Computed values

Within r2SCAN-D4/SMD//B3LYP-D4, water-induced Si–O bond scission of Si(OH)F₂-OH in aqueous medium (microsolvated by 3 additional waters, in pure water, associative channel) (remark: this method missed its lab check; the change with temperature is unreliable) is found to have a per-bond log10 TST rate (rate in s⁻¹) in water alone at T = 80 °C of 8.0 and a per-bond log10 TST rate (rate in s⁻¹) in water alone at T = 160 °C of 7.5. Within ωB97M-V/C-PCM//B3LYP-D4, the aqueous cleavage of the Ge-O bond of GeF3-OSiH3 (a cluster model of SiGe's oxide) by HF2⁻ (3 further explicit waters, etchant at 1 mol/L, associative path) (remark: this method missed its lab check; the change with temperature is unreliable) is found to have a common logarithm of the transition-state theory (TST) rate per bond per second in 1 molar etchant at 80 °C of 6.2. the aqueous oxidation of the Si-Si bond of Si(OH)3-SiH(SiH3)2 (a cluster model of silicon) by peracetic acid (3 further explicit waters, etchant at 1 mol/L, multistep oxidation) was studied in PBE0-D3(BJ)/SMD//B3LYP-D4 (remark: this method missed its lab check; the change with temperature is unreliable), where its common logarithm of the transition-state theory (TST) rate per bond per second in 1 molar etchant at 80 °C equals 1.2. Within LC-ωPBE-D3(BJ)/SMD//B3LYP-D4, the aqueous oxidation of the Si-Ge bond of Si(GeH3)(OH)2-GeH3 (a cluster model of SiGe) by HO2⁻ (4 further explicit waters, etchant at 1 mol/L, multistep oxidation) (remark: this method missed its lab check; the change with temperature is unreliable; ωB97M-V's barriers for Ge and SiGe are far above those from measured etch rates) is found to have a common logarithm of the transition-state theory (TST) rate per bond per second in 1 molar etchant at 80 °C of 3.5. Within ωB97M-V/SMD//B3LYP-D4, the reaction of the Ta₂O₅ model cluster TaO(OH)₂-OTaO(OH)₂ with two molecules of HF in water that breaks the Ta–O bond (3 extra explicit H2O, [preassociated etchant] = 1 M, via initial coordination of the entering group to the metal) (remark: this method missed its lab check; the change with temperature is unreliable; rough, as its top isn't a saddle; the metal has fewer neighbors than in many solids, so may react far more easily than its film; the metal may hold too few waters; ωB97M-V's barriers on metals are below measured ones; forms with a further bridge, which can be much lower, were left out) is found to have a log10(k_Eyring/s⁻¹) per bond at 80 °C with 1 mol/L pre-associated etchant of 2.5. the aqueous cleavage of the Ge-Ge bond of Ge(OH)2F-GeH3 (a cluster model of germanium) by HF (3 further explicit waters, etchant at 1 mol/L, associative path) was studied in ωB97M-V/C-PCM//B3LYP-D4 (remark: this method missed its lab check; the change with temperature is unreliable; ωB97M-V's barriers for Ge and SiGe are far above those from measured etch rates), where its common logarithm of the transition-state theory (TST) rate per bond per second in 1 molar etchant at 80 °C equals -14.8. the aqueous cleavage of the Si-O bond of Si(OH)2-O in the ring Si(OH)2O(SiH2O)3 (a cluster model of SiO2) by HF with H3PO4 (associative reaction path, 1 M etchant as a preformed complex, 3 added explicit waters) was studied in LC-ωPBE-D3(BJ)/SMD//B3LYP-D4 (remark: this method missed its lab check; the change with temperature is unreliable), where its log10(k_Eyring/s⁻¹) per bond at 80 °C with 1 mol/L pre-associated etchant equals 2.4 and its log10(k_Eyring/s⁻¹) per bond at 160 °C with 1 mol/L pre-associated etchant equals 2.2. Within PBE0-D3(BJ)/SMD//B3LYP-D4, the breaking of the Ge-O bond in a cluster model of SiGe oxide, Ge(OH)₃-OSiH₃, on reaction with H₃PO₄ in the aqueous phase (explicit solvation by 6 further H2O, 1 mol dm⁻³ etchant, by an associative mechanism) (remark: this method missed its lab check; the change with temperature is unreliable) is found to have a common logarithm of the transition-state theory (TST) rate per bond per second in 1 molar etchant at 80 °C of 3.5 and a common logarithm of the transition-state theory (TST) rate per bond per second in 1 molar etchant at 160 °C of 3.1. Within r2SCAN-D4/SMD//B3LYP-D4, the aqueous cleavage of the Sn-O bond of Sn(OH)-OSnOH (a cluster model of SnO) by acid hydrolysis with H3O⁺ (3 further explicit waters, etchant at 1 mol/L, hydrolysis) (remark: this method missed its lab check; the change with temperature is unreliable; rough, as its top isn't a saddle; the metal has fewer neighbors than in many solids, so may react far more easily than its film; the metal may hold too few waters; ωB97M-V's barriers on metals are below measured ones; forms with a further bridge, which can be much lower, were left out) is found to have a common logarithm of the transition-state theory (TST) rate per bond per second in 1 molar etchant at 80 °C of 7.3 and a common logarithm of the transition-state theory (TST) rate per bond per second in 1 molar etchant at 160 °C of 8.4. Within ωB97M-V/C-PCM//B3LYP-D4, the wet-etch step hydrolysing the Ge-H bond of GeH₂(SiH₃)-H (SiGe cluster model) with water and assisting H₃PO₄ (explicit solvation by 3 extra waters, 1 molar etchant, direct channel, not via an adduct) (remark: this method missed its lab check; the change with temperature is unreliable; ωB97M-V's barriers for Ge and SiGe are far above those from measured etch rates) is found to have a common logarithm of the transition-state theory (TST) rate per bond per second in 1 molar etchant at 80 °C of -13.6 and a common logarithm of the transition-state theory (TST) rate per bond per second in 1 molar etchant at 160 °C of -10.4. the aqueous cleavage of the Si-Cl bond of Si(SiH3)3-Cl (a cluster model of silicon after a halogen's etch) by acid hydrolysis with H3O⁺ (no further explicit waters, etchant at 1 mol/L, direct path with no adduct) was studied in LC-ωPBE-D3(BJ)/SMD//B3LYP-D4 (remark: this method missed its lab check; the change with temperature is unreliable; with so few waters the barrier may be far off), where its common logarithm of the transition-state theory (TST) rate per bond per second in 1 molar etchant at 80 °C equals -17.2 and its common logarithm of the transition-state theory (TST) rate per bond per second in 1 molar etchant at 160 °C equals -12.6. Within PBE0-D3(BJ)/SMD//B3LYP-D4, the aqueous cleavage of the Ge-Ge bond of GeH(OH)2-GeH3 (a cluster model of germanium) by OH⁻ with N(CH3)4⁺ (3 further explicit waters, etchant at 1 mol/L, its parts already together, associative path) (remark: this method missed its lab check; the change with temperature is unreliable; ωB97M-V's barriers for Ge and SiGe are far above those from measured etch rates) is found to have a log10(k_Eyring/s⁻¹) per bond at 80 °C with 1 mol/L pre-associated etchant of 1.9. Within LC-ωPBE-D3(BJ)/SMD//B3LYP-D4, the Si(NH₂)F₂-N(SiH₃)₂ + NH₄⁺/HF₂⁻ reaction in water (Si–N cleavage, silicon nitride cluster model) (associative reaction path, 1 M etchant as a preformed complex, 3 added explicit waters) (remark: this method missed its lab check; the change with temperature is unreliable; probably overstates the barrier, as another protonated group would leave first; ωB97M-V's Si-N barriers are far below those from measured etch rates) is found to have a log10(k_Eyring/s⁻¹) per bond at 80 °C with 1 mol/L pre-associated etchant of 5.6. Within LC-ωPBE-D3(BJ)/SMD//B3LYP-D4, the aqueous cleavage of the Si-Si bond of SiH2F-SiH3 (a cluster model of silicon) by F⁻ with NH4⁺ (3 further explicit waters, etchant at 1 mol/L, its parts already together, associative path) (remark: this method missed its lab check; the change with temperature is unreliable) is found to have a log10(k_Eyring/s⁻¹) per bond at 80 °C with 1 mol/L pre-associated etchant of -0.3. Within ωB97M-V/C-PCM//B3LYP-D4, OH⁻-induced splitting of ScF₂(H₂O)-OSc(OH)₂(H₂O) (Sc₂O₃ model cluster) at its Sc–O bond under aqueous conditions (reactants plus 3 explicit H2O, etchant conc. 1 M, hydrolysis route) (remark: this method missed its lab check; the change with temperature is unreliable; the metal has fewer neighbors than in many solids, so may react far more easily than its film; the metal may hold too few waters; ωB97M-V's barriers on metals are below measured ones; forms with a further bridge, which can be much lower, were left out) is found to have a common logarithm of the transition-state theory (TST) rate per bond per second in 1 molar etchant at 80 °C of 6.4. Within ωB97M-V/C-PCM//B3LYP-D4, aqueous Si–Si hydrolysis of the silicon model cluster SiH₂(SiH₃)–SiH₃ (pure water, 6 explicit water molecules added, direct reaction, no adduct formed) (remark: this method missed its lab check; the change with temperature is unreliable) is found to have a per-bond log10 TST rate (rate in s⁻¹) in water alone at T = 80 °C of -8.8 and a per-bond log10 TST rate (rate in s⁻¹) in water alone at T = 160 °C of -6.2. Si(OH)₃-F + H₃O⁺(aq) (acid hydrolysis, Si–F cleavage) (explicit solvation by 4 further H2O, 1 mol dm⁻³ etchant, by an associative mechanism) was studied in r2SCAN-D4/SMD//B3LYP-D4 (remark: this method missed its lab check; the change with temperature is unreliable; probably too high, as the hydronium must stay beside the bond), where its common logarithm of the transition-state theory (TST) rate per bond per second in 1 molar etchant at 80 °C equals -0.6 and its common logarithm of the transition-state theory (TST) rate per bond per second in 1 molar etchant at 160 °C equals -0.1. Within ωB97M-V/C-PCM//B3LYP-D4, HF₂⁻-induced splitting of SiF₃-OSi(OH)F₂ (SiO₂ model cluster) at its Si–O bond under aqueous conditions (explicit solvation by 3 further H2O, 1 mol dm⁻³ etchant, by an associative mechanism) (remark: this method missed its lab check; the change with temperature is unreliable) is found to have a common logarithm of the transition-state theory (TST) rate per bond per second in 1 molar etchant at 80 °C of 8.7. the breaking by OH⁻ in the presence of N(CH₃)₄⁺, in water, of the Si-Si bond of a corner SiH-Si on a ten-atom silicon cage capped with H (a (111)-face cluster model of silicon) (associative reaction path, 1 M etchant as a preformed complex, 3 added explicit waters) was studied in r2SCAN-D4/SMD//B3LYP-D4 (remark: this method missed its lab check; the change with temperature is unreliable), where its log10(k_Eyring/s⁻¹) per bond at 80 °C with 1 mol/L pre-associated etchant equals 3.4. Within PBE0-D3(BJ)/SMD//B3LYP-D4, the breaking of the silicon-silicon bond in SiH(SiH₃)F-SiH₃ (a molecular model of silicon) by the NH₂O⁻ ion in water (explicit solvation by 3 further H2O, 1 mol dm⁻³ etchant, by an associative mechanism) (remark: this method missed its lab check; the change with temperature is unreliable) is found to have a common logarithm of the transition-state theory (TST) rate per bond per second in 1 molar etchant at 80 °C of 3.9. the aqueous cleavage of the Si-H bond of Si-H at a corner of a ten-atom cage cut from silicon and capped with H, as on a (111) face (a cluster model of silicon) by NH2O⁻ (explicit solvation by 3 further H2O, 1 mol dm⁻³ etchant, by an associative mechanism) was studied in ωB97M-V/C-PCM//B3LYP-D4 (remark: this method missed its lab check; the change with temperature is unreliable), where its common logarithm of the transition-state theory (TST) rate per bond per second in 1 molar etchant at 80 °C equals -3.0. the aqueous cleavage of the Si-Si bond of SiH(OH)-SiH2 in the ring SiH(OH)(SiH2)5 (a cluster model of amorphous silicon) by F⁻ (explicit solvation by 3 further H2O, 1 mol dm⁻³ etchant, by an associative mechanism) was studied in PBE0-D3(BJ)/SMD//B3LYP-D4 (remark: this method missed its lab check; the change with temperature is unreliable; rough, as its top isn't a saddle), where its common logarithm of the transition-state theory (TST) rate per bond per second in 1 molar etchant at 80 °C equals 3.4. the breaking of the silicon–silicon bond in SiH₃-SiH₃ (a molecular model of silicon) by the HF₂⁻ ion in water (explicit solvation by 6 extra waters, 1 molar etchant, direct channel, not via an adduct) was studied in ωB97M-V/C-PCM//B3LYP-D4 (remark: this method missed its lab check; the change with temperature is unreliable), where its common logarithm of the transition-state theory (TST) rate per bond per second in 1 molar etchant at 80 °C equals -4.1. Within LC-ωPBE-D3(BJ)/SMD//B3LYP-D4, the aqueous cleavage of the Ge-Ge bond of GeH3-GeH3 (a cluster model of germanium) by acid hydrolysis with H3O⁺ (explicit solvation by 3 extra waters, 1 molar etchant, direct channel, not via an adduct) (remark: this method missed its lab check; the change with temperature is unreliable; ωB97M-V's barriers for Ge and SiGe are far above those from measured etch rates) is found to have a common logarithm of the transition-state theory (TST) rate per bond per second in 1 molar etchant at 80 °C of -18.3 and a common logarithm of the transition-state theory (TST) rate per bond per second in 1 molar etchant at 160 °C of -14.0.